Simulation summary

| Formula | Symmetry | System | Theory | Remark | Result |
|---|---|---|---|---|---|
| diamond (carbon) | - | S–H defect pair (S_{C}–H_{i}), charge -1, Cs symmetry, local vibrational mode: the 2nd highest of 3, a bend or wag of H across its bond to S | HSE06 at r2SCAN's lattice | - | harmonic vibrational frequency 2014 1/cm |
| Al-terminated D0₂₃-ZrAl3(110) with adsorbed Al(CH3CH(CH2)CH3)2I | - | - | r2SCAN+rVV10//rev-vdW-DF2 | the same calculation in rev-vdW-DF2 missed its lab check on binding energies; some starts fell apart, so it may be short-lived | harmonic free energy of adsorption at 10 Pa and 200 °C -0.27 eV; harmonic free energy of adsorption at 10 Pa and 300 °C 0.03 eV; harmonic free energy of adsorption at 10 Pa and 400 °C 0.33 eV |
| ZrO2(-111) (monoclinic, hydroxylated, bridging OH at 4.5 nm⁻²) | - | surface Zr atom (bonded to 6 O, and to O of the adsorbate; 1.7 Å below the adsorbate-free surface's top heavy atom) beside intact adsorbed BuOH, surface concentration Γ = 0.75 nm⁻² | HSE06 ΔSCF on r2SCAN+rVV10 geometries | its lab check passed, but had no case like this; a bond of the surface opens; less sure for a transition metal in a compound | binding energy offset of the zirconium 3d5/2 photoemission peak from the substrate's own peak 0.06 eV |
| amorphous In-Ga-Zn oxide (In:Ga:Zn = 4:2:3) | - | O atom (bonded to 1 In and 3 Zn; 3.09 Å from the defect) at interstitial H (charge -1; as H on metal; nearest metals Zn at 1.6 Å, In at 2.0 Å, Zn at 2.7 Å, Zn at 2.8 Å and Zn at 3.1 Å) | DFT (r2SCAN) | not checked against measurements; a learned potential made the glass; usually not the lowest form at this charge; includes a lasting rearrangement of the glass; without the cell's charged background, about 0.2 eV higher per unit of positive charge; with the core hole its sign may differ | O 1s XPS binding energy shift (initial-state approximation) referenced to the mean of all O sites in the defect-free film 0.35 eV; initial-state oxygen 1s core-electron binding energy minus that of the same atom without the defect -0.11 eV |
| hydroxylated ZnO (wurtzite) (0001), 5.6 bridging OH/nm^2 | - | reaction O-H* + InMe2(dmp) → O-InMe(dmp)* + CH4 (first ligand exchange; dmp = 3-dimethylaminopropyl), periodic surface cell, 1.08 nm² | rev-vdW-DF2//r2SCAN+rVV10 | not checked against measurements; the polar slab has an unscreened field | E_ads before reaction (negative = bound) -0.77 eV; energy of the separated products relative to the separated reactants -1.52 eV; reaction energy ΔE, separated reactants → separated products, at the most favorable site found -1.76 eV; reaction energy ΔE, separated reactants → adsorbed products (before desorption) -1.66 eV; desorption energy of the gaseous product 0.15 eV |
| wurtzite AlN | P63mc | Ir on Al's site, net spin 1 μB at charge +1 and 2 μB at charge 0 | DD-r2SCAN | - | (0/+) level relative to the valence band maximum 2.70 eV; (0/+) level's depth below the conduction band minimum 3.95 eV |
| 2H-MoS2 | P63/mmc | C on S's site next to Ti on Mo's site, 2H polytype, at the measured lattice, charge 0, Cs symmetry, local vibrational mode: the 3rd highest of 3 | DFT (PBEsol) | may lie within the host's longitudinal optical band | harmonic vibrational frequency 502 1/cm |
| amorphous In-Ga oxide (In:Ga = 1:5) | - | Ga atom (neighbours O at 1.88, 1.90, 1.94, 1.95 and 1.96 Å; nearest metal Ga at 2.91 Å; 2.62 Å from the defect) at interstitial H (charge +1; as a hydroxyl; nearest metals Ga at 2.3 Å, Ga at 2.5 Å, Ga at 2.6 Å, Ga at 2.7 Å and Ga at 2.9 Å) | r2SCAN ΔSCF | not checked against measurements; a learned potential made the glass; without the cell's charged background, about 0.2 eV higher per unit of positive charge | E_B(Ga 2p) − ⟨E_B(Ga 2p, defect-free film)⟩ 0.19 eV |
| intergranular tin diffusion along the Σ3(112)[1-10] symmetrical tilt boundary in fcc rhodium | - | - | RPBE | the same calculation in r2SCAN missed its lab check | solute segregation energy from the preferred site in bulk rhodium (negative for binding) -0.31 eV |
| reaction HiPr-amd* → iPr-amd* + H* on Al/Cu-terminated θ-CuAl2(101) | - | HiPr-amd: N,N'-diisopropylacetamidine, iPr-amd: N,N'-diisopropylacetamidinate | optB88-vdW//rev-vdW-DF2 | the same calculation in rev-vdW-DF2 missed its lab check | activation energy from the adsorbed reactant 0.74 eV; energy of the activated complex relative to the reactant in the gas phase -0.79 eV |
| product complex for the gas-phase abstraction reaction Zn(C2H5)2 + O → Zn(C2H4)(C2H5) + OH | - | total spin 1 | ωB97X-D3(BJ) | - | relative entropy at 298 K and 1 bar (vs. separated reactants) -91.5 J/(mol K); Zn–O distance for the extra bond between the two reactants 1.81 Å; Zn-O MBO (additional reactant–reactant bond) 0.94; sum of Hirshfeld atomic charges Σq over the fragment from reactant 1 0.47 e; net spin population (α − β) on the first reactant moiety 1.97 |
| bare Pt(111) | - | C atom (in C12H9Co2O6; bonded to O and Co; one of 2 alike) of reacted dicobalt hexacarbonyl tert-butylacetylene (split into C12H9Co2O6 (on Pt) and H (on Pt)), coverage 0.94 per nm² | PBEsol ΔSCF on r2SCAN+rVV10 geometries | its lab check passed, but had no case like this; other products may be lower | E_B(C 1s) (E_F = 0, calibrated to one experimental line) 286.02 eV |
| germanium monotelluride (GeTe) | No. 160 | polar rhombohedral structure, in compression along [2-1-10], other stresses relaxed | DFT (r2SCAN) | past the first instability in r2SCAN | [01-10] lateral strain at a longitudinal compressive strain of 14% 9.1 %; [01-10] lateral strain at a longitudinal compressive strain of 16% 10.1 %; [01-10] lateral strain at a longitudinal compressive strain of 18% 10.6 %; [01-10] lateral strain at a longitudinal compressive strain of 19% 10.2 %; [01-10] lateral strain at a longitudinal compressive strain of 19.5% 10.1 %; [01-10] lateral strain at a longitudinal compressive strain of 20% 9.9 % |
| magnesia (MgO) | - | Li substituting for Mg, charge +1, spin 1, about Cs symmetry, nucleus: Mg with 6 O at 2.01 to 2.23 Å, 2.23 Å from the atom with the most spin, mean of 2 alike | PBEsol on HSE06 geometries | HSE06, which gave the structure, may spread the hole too far | e²qQ/h for ²⁵Mg 1.86 MHz; Voronoi spin population of the atom 0.003 electrons |
| elemental silicon (Si) | - | B–Pt defect pair (B_{Si}–Pt_{Si}), total magnetic moment 0 μB for q = +1 and 1 μB for q = 0 | HISS | from an extrapolated curve; such barriers missed their lab check, and real ones can be far lower | classical activation energy for electron capture at charge +1, from the CC diagram 1.82 eV |
| Si0.5Ge0.5(100)-(2×1), with one H on each dimer atom | - | O atom (in CH3O; bonded to C, and to Si of the surface) of reacted HCHO (turned into CH3O (with H from the slab, on Si)), coverage 0.82 per nm² | r2SCAN+rVV10 | one random arrangement of the alloy; other products may be lower | d_O-C 1.42 Å; length of the O-Si bond to the substrate 1.65 Å; height relative to the topmost heavy atom of the surface before adsorption 1.5 Å |
| gaseous BCl2I | - | name: dichloroiodoborane | G0W0@ωB97X-D3(BJ)//ωB97X-D3(BJ) | - | negative of the energy of occupied level 7 relative to vacuum, counted from the highest, degenerate levels grouped 15.3 eV; negative of the energy of occupied level 8 relative to vacuum, counted from the highest, degenerate levels grouped 17.4 eV |
| reaction Ti(CH3)2Cp2* + H* → Ti(CH3)2(Cp)* + CpH* on Si-terminated C54-TiSi2(111) precovered with 13.2 H per nm² | - | cell cross-section 1.82 nm^2 | rev-vdW-DF2 | this method missed its lab check on clean surfaces' barriers; the layer has a lower arrangement that the search missed; the surface itself rearranges; the layer rearranges into a lower form than its reference; the search may have missed a lower arrangement of the layer; may include a further rebuilding of the surface; only an estimate, as no saddle converged; the clean surface's cell may differ in width; the clean surface's value is doubtful | transition-state energy relative to that on the clean surface, both referenced to the gas phase -0.33 eV |
| hexagonal germanium oxide | - | Al–H defect pair (Al_{Ge}–H_{i}), charge 0, C1 symmetry, atom: the defect's Al, with 4 O as neighbours | DFT (r2SCAN) | - | Einstein frequency along the stiffest axis (all other atoms fixed) 607 1/cm; second-highest vibrational wavenumber from the single-atom partial Hessian (all other atoms frozen) 581 1/cm; Einstein-oscillator wavenumber ν̃_E for one atom vibrating along its axis of smallest force constant in an otherwise rigid lattice 398 1/cm |
| slab model of the tetragonal ZrO2 (101) surface (P42/nmc, free-standing, 6 cation layers) | - | indexed with a = 3.6 Å, b = 3.6 Å, c = 5.2 Å, no adsorbates, Ga-doped in the second cation layer, 2 Ga on Zr sites and 1 O vacancy per 45 Å² cell | r2SCAN on r2SCAN+rVV10 geometries | the same calculation in r2SCAN+rVV10 missed its lab check; the doped film is only metastable with the dopants in the middle | segregation energy of Ga from the film's middle, negative if favorable -0.404 eV per Ga |
| CO2 on CO-precovered Ru(10-15) (8.9 CO/nm²) | - | cell cross-section 1.35 nm^2 | rev-vdW-DF2 | this method missed its lab check on clean surfaces; the layer rearranges into a higher form than its reference, and a lower one may exist; the search may have missed a lower arrangement of the layer | adsorption energy, with more negative values meaning stronger binding -0.42 eV; ΔE_ads relative to the clean surface (positive = weaker adsorption) 0.78 eV |
| the reaction AlH(CH3)Cl* → Al(CH3)Cl* + H* on Al-terminated Ni2Al3(10-11) | - | - | RPBE//rev-vdW-DF2 | - | activation energy from the adsorbed reactant 0.43 eV; energy of the activated complex relative to the reactant in the gas phase -1.30 eV |
| dissociation of adsorbed Si2H6 into adsorbed SiH3SiH2 and H on F-precovered Mo(321) (10.8 F atoms per nm²) | - | cell cross-section 1.11 nm^2 | harmonic transition-state theory on rev-vdW-DF2 | this method missed its lab check on clean surfaces' barriers; the saddle is mainly another motion than the bond's breaking | log10 of the reactive sticking coefficient at 300 °C, neglecting site blocking by the layer 0.0 |
| thermal ALD of CuAl on Al/Cu-terminated η2-CuAl(001) (axes b < c < a) from [Cu(Me-amd)]2, then Al(N(CH3)2)3, then H2 | - | doses: 10 Pa for 2 s then 100 Pa for 10 s then 100 Pa for 10 s, with 5 s purges, Me-amd: N,N'-dimethylacetamidinate | a mean-field microkinetic model on rev-vdW-DF2 (worse than guessing on published processes) | this model missed its lab check; growth from the precursor alone may be false; the precursor already loosens a ligand as it lands; the model has no sink for the precursor's carbon, so any that stays limits growth; by-products leave only because the model's crowding weakens their binding; the cycles deposit an excess of the co-reactant's metal, off the film's composition, with solid AlN favoured; the co-reactant alone keeps depositing its own metal | net Al GPC at 200 °C 970 atoms/nm²; net Cu GPC at 200 °C 3.1 atoms/nm² |
| protonolysis reaction InCl3 + CH3CH(CH3)OH → In(CH3CH(CH3)O)Cl2 + HCl in the gas phase | - | - | ωB97X-D3(BJ) | - | d(In-Cl) for the reacting bond of reactant 1 2.28 Å; In-Cl Mayer BO (reacting bond, reactant 1) 1.06; q_Hirshfeld(In) in the first reactant 0.67 e; d(H–O) of the reacting bond in the second reactant 0.96 Å; BO_Mayer(H–O) of the reacting bond in reactant 2 0.98 |
| amorphous In-Ga mixed oxide with a molar In-to-Ga ratio of 2:1 | - | O atom (bonded to 3 In and 1 Ga; 3.09 Å from the defect) at an O vacancy (charge 0; the missing O was bonded to 4 In; nearest metals In at 1.6 Å, In at 2.2 Å, In at 2.2 Å, In at 2.6 Å and In at 3.6 Å) | DFT (r2SCAN) | such values missed their lab check; a learned potential made the glass | ¹⁷O quadrupolar coupling constant C_Q 3.01 MHz; quadrupole asymmetry parameter η 0.70 |
| gaseous Sn(allyl)Me3 | - | name: (allyl)trimethyltin | G0W0@ωB97X-D3(BJ)//ωB97X-D3(BJ) | not checked against measurements | negative of the energy of occupied level 2 relative to vacuum, counted from the highest, degenerate levels grouped 10.1 eV; negative of the energy of occupied level 3 relative to vacuum, counted from the highest, degenerate levels grouped 11.1 eV; negative of the energy of occupied level 4 relative to vacuum, counted from the highest, degenerate levels grouped 12.4 eV; negative of the energy of occupied level 5 relative to vacuum, counted from the highest, degenerate levels grouped 13.2 eV; negative of the energy of occupied level 6 relative to vacuum, counted from the highest, degenerate levels grouped 13.8 eV; negative of the energy of occupied level 7 relative to vacuum, counted from the highest, degenerate levels grouped 14.1 eV |
| anatase TiO2 (I41/amd) with Sb on 3.12% of the Ti sites (9.1×10²⁰ cm⁻³) | - | periodic array of neutral dopants, at the undoped r2SCAN lattice, no spin-orbit coupling | LAK on r2SCAN geometries | the same calculation in HSE06 missed its lab check | computed band-gap change ΔE_g for jellium electron doping of the pure host to the same carrier concentration 0.041 eV; electron optical mass in the jellium-doped pure host at equal carrier density 0.906 m0; intraband plasma frequency of the pure host at equal electron doping with a homogeneous neutralizing background 1.18 eV |
| Ge(111) surface with each topmost Ge atom bonded to one H atom | - | etch step (*Ge)GeCl3 + HF(g) + H2O(g) → *GeH + GeCl3F(g) + H2O(g) (HF breaking the last Ge-Ge back bond, with H2O as the proton's relay), supercell cross-section 1.25 nm² | r2SCAN+rVV10 | - | Ge-F distance at the transition state (a bond that the reaction forms) 1.80 Å; O-H distance at the transition state (a bond that the reaction forms) 0.98 Å; Ge-H distance at the transition state (a bond that the reaction forms) 1.85 Å; fluorine–hydrogen separation in the transition state for the bond that breaks 2.02 Å; oxygen–hydrogen separation in the transition state for the bond that breaks 1.29 Å; TS bond distance of the Ge–Ge bond cleaved in the reaction 3.06 Å |
| In-Ga-Zn oxide (amorphous, 1:4:1 metal atomic ratio) | - | O atom (bonded to 2 In, 1 Ga and 1 Zn at 1.96 to 2.17 Å), no defects, quench #4 | DFT (r2SCAN) | such values missed their lab check; a learned potential made the glass | ¹⁷O quadrupolar coupling constant C_Q -1.29 MHz; quadrupole asymmetry parameter η 0.41 |
| Ga2O3(010) (β phase, bare surface) | - | reaction Ga(SCH3)3* + 3 H* (on O) → Ga vacancy holding 3 H + Ga(SCH3)3(g) at a top Ga atom (originally bonded to 3 O), 1.37 nm^2 surface supercell | ωB97M-V//r2SCAN+rVV10 | not checked against measurements; a state may be metastable; the surface is metastable, as it has a lower form | desorption energy of the etching product 4.16 eV |
| ferroelectric LiTaO3 | R3c | Au on Ta's site | r2SCAN with HSE06 band edges | a charge may not be stable; such peaks were too low in GaN | photoluminescence peak energy for radiative recombination of a valence-band hole with the defect in charge state -1 1.66 eV |